Computed values

RPBE run on Mo impurity at the fcc Rh Σ9 (114)[1-10] symmetric tilt GB, 0.82 at/nm² of solute (remark: the same calculation in r2SCAN missed its lab check) finished: solute segregation energy from its most stable site in bulk Rh to the most favourable segregation site (negative for exothermic segregation) = -0.17 eV